DFT results

Pb3ZnSe4 (space group R-3m) was studied in HSE06, where its mass per unit volume equals 7.858 g/cc, its nearest-neighbor distance averaged over all atoms equals 2.946 angstrom, its a-axis length equals 4.201 angstrom, its lattice constant c equals 41.60 angstrom and its average of the 6 shortest interatomic distances from the Zn site equals 2.781 angstrom. YCo2As2 (space group I4/mmm) was studied in PBEsol, where its mass per unit volume equals 7.737 g/cc, its nearest-neighbor distance averaged over all atoms equals 2.450 angstrom, its a-axis length equals 3.937 angstrom, its lattice constant c equals 9.876 angstrom and its average of the 5 shortest interatomic distances from the As site equals 2.352 angstrom. Rb2PtF5 (space group P4/mmm) was studied in r2SCAN, where its mass per unit volume equals 4.883 g/cc, its nearest-neighbor distance averaged over all atoms equals 2.265 angstrom, its a-axis length equals 6.001 angstrom, its lattice constant c equals 4.354 angstrom and its average of the 10 shortest interatomic distances from the Rb site equals 3.034 angstrom. When YCoGa5 (P4/mmm) is measured, a = 4.218, c = 6.805 Å (HoCoGa5 type). YCoGa$_{5}$ (space group P4/mmm, No. 123) was studied in PBEsol, where its mass per unit volume equals 7.085 g/cc, its nearest-neighbor distance averaged over all atoms equals 2.581 angstrom, its a-axis length equals 4.158 angstrom, its lattice constant c equals 6.729 angstrom and its average of the 12 shortest interatomic distances from the Y site equals 2.947 angstrom.